First-principles data

formula	space group	theory	result
IOF3	P212121	r2SCAN+rVV10 and r2SCAN	maximum longitudinal piezoelectric stress coefficient 0.23 C m⁻²; maximum d_33 over all directions 6.0 pC/N; largest shear component of the piezoelectric strain tensor 12.8 pC/N; hydrostatic charge coefficient d_h (absolute value) 0.0 pC/N; longitudinal g_max 85.7 mV m/N; highest thickness coupling coefficient k_t² 1.7 %
CuAl3As2Se2	P-4m2	r²SCAN	maximum longitudinal piezoelectric stress coefficient 0.01 C m⁻²; maximum d_33 over all directions 0.1 pC/N; largest shear component of the piezoelectric strain tensor 0.2 pC/N; hydrostatic charge coefficient d_h (absolute value) 0.0 pC/N; longitudinal g_max 1.1 mV m/N; highest thickness coupling coefficient k_t² 0.0 %
CaLaAl3O7	P21	r²SCAN	maximum longitudinal piezoelectric stress coefficient 0.55 C m⁻²; maximum d_33 over all directions 6.7 pC/N; largest shear component of the piezoelectric strain tensor 20.9 pC/N; hydrostatic charge coefficient d_h (absolute value) 0.8 pC/N; longitudinal g_max 61.7 mV m/N; highest thickness coupling coefficient k_t² 1.6 %
wurtzite aluminium nitride	P6_3mc	r²SCAN	maximum longitudinal piezoelectric stress coefficient 1.51 C m⁻²; maximum d_33 over all directions 5.0 pC/N; largest shear component of the piezoelectric strain tensor 6.0 pC/N; hydrostatic charge coefficient d_h (absolute value) 0.9 pC/N; longitudinal g_max 55.6 mV m/N; highest thickness coupling coefficient k_t² 6.8 %
orthorhombic SnGa2O4	Ama2	r²SCAN	maximum longitudinal piezoelectric stress coefficient 1.13 C m⁻²; hydrostatic charge coefficient d_h (absolute value) 9.3 pC/N; longitudinal g_max 366 mV m/N; highest thickness coupling coefficient k_t² 15.1 %
monoclinic Ga2TeSeS	Cc	r2SCAN+rVV10 and r2SCAN	maximum longitudinal piezoelectric stress coefficient 0.27 C m⁻²; maximum d_33 over all directions 5.0 pC/N; largest shear component of the piezoelectric strain tensor 7.8 pC/N; hydrostatic charge coefficient d_h (absolute value) 3.5 pC/N; longitudinal g_max 63.1 mV m/N; highest thickness coupling coefficient k_t² 1.2 %
monoclinic BiHSe2O6	Cc	r2SCAN+rVV10 and r2SCAN	maximum longitudinal piezoelectric stress coefficient 0.86 C m⁻²; maximum d_33 over all directions 9.6 pC/N; largest shear component of the piezoelectric strain tensor 11.5 pC/N; hydrostatic charge coefficient d_h (absolute value) 8.4 pC/N; longitudinal g_max 84.9 mV m/N; highest thickness coupling coefficient k_t² 8.2 %
monoclinic HgAg2SiSe2S2	C2	r²SCAN	maximum longitudinal piezoelectric stress coefficient 0.51 C m⁻²; maximum d_33 over all directions 18.6 pC/N; largest shear component of the piezoelectric strain tensor 37.3 pC/N; longitudinal g_max 125 mV m/N; highest thickness coupling coefficient k_t² 2.9 %; maximum thickness-shear electromechanical coupling coefficient k² 16.0 %
orthorhombic NaGaCl4 (sodium tetrachlorogallate)	P2_12_12_1	r2SCAN+rVV10 and r2SCAN	maximum longitudinal piezoelectric stress coefficient 0.06 C m⁻²; maximum d_33 over all directions 3.4 pC/N; largest shear component of the piezoelectric strain tensor 15.1 pC/N; hydrostatic charge coefficient d_h (absolute value) 0.0 pC/N; longitudinal g_max 64.7 mV m/N; highest thickness coupling coefficient k_t² 0.2 %
orthorhombic TmCsSiS4	P2_12_12_1	r2SCAN+rVV10 and r2SCAN	maximum longitudinal piezoelectric stress coefficient 0.00 C m⁻²; maximum d_33 over all directions 0.4 pC/N; largest shear component of the piezoelectric strain tensor 3.5 pC/N; hydrostatic charge coefficient d_h (absolute value) 0.0 pC/N; longitudinal g_max 5.1 mV m/N; highest thickness coupling coefficient k_t² 0.0 %
rhombohedral ScAsO3	R3m	r²SCAN	maximum longitudinal piezoelectric stress coefficient 0.98 C m⁻²; maximum d_33 over all directions 13.4 pC/N; largest shear component of the piezoelectric strain tensor 27.6 pC/N; hydrostatic charge coefficient d_h (absolute value) 4.3 pC/N; longitudinal g_max 138 mV m/N; highest thickness coupling coefficient k_t² 7.4 %
rhombohedral Co2MgF6	R3	r2SCAN+U and PBEsol+U	maximum longitudinal piezoelectric stress coefficient 0.09 C m⁻²; maximum d_33 over all directions 1.1 pC/N; largest shear component of the piezoelectric strain tensor 2.9 pC/N; hydrostatic charge coefficient d_h (absolute value) 0.1 pC/N; longitudinal g_max 24.9 mV m/N; highest thickness coupling coefficient k_t² 0.2 %
Ge3TeSe2	P3m1	r2SCAN+rVV10 and r2SCAN	maximum longitudinal piezoelectric stress coefficient 3.12 C m⁻²; maximum d_33 over all directions 96.1 pC/N; largest shear component of the piezoelectric strain tensor 185 pC/N; hydrostatic charge coefficient d_h (absolute value) 46.8 pC/N; longitudinal g_max 159 mV m/N; highest thickness coupling coefficient k_t² 29.6 %
tetragonal GaAgSiS4	I-4	r²SCAN	maximum longitudinal piezoelectric stress coefficient 0.24 C m⁻²; maximum d_33 over all directions 4.7 pC/N; largest shear component of the piezoelectric strain tensor 8.9 pC/N; hydrostatic charge coefficient d_h (absolute value) 0.0 pC/N; longitudinal g_max 62.8 mV m/N; highest thickness coupling coefficient k_t² 1.0 %
orthorhombic SrGeOSe2	P2_12_12_1	r²SCAN	maximum longitudinal piezoelectric stress coefficient 0.14 C m⁻²; maximum d_33 over all directions 3.7 pC/N; largest shear component of the piezoelectric strain tensor 11.2 pC/N; hydrostatic charge coefficient d_h (absolute value) 0.0 pC/N; longitudinal g_max 40.8 mV m/N; highest thickness coupling coefficient k_t² 0.4 %
BaMoO3	C2221	r2SCAN+U and PBEsol+U	maximum longitudinal piezoelectric stress coefficient 0.20 C m⁻²; maximum d_33 over all directions 2.3 pC/N; largest shear component of the piezoelectric strain tensor 7.9 pC/N; hydrostatic charge coefficient d_h (absolute value) 0.0 pC/N; longitudinal g_max 7.9 mV m/N; highest thickness coupling coefficient k_t² 0.1 %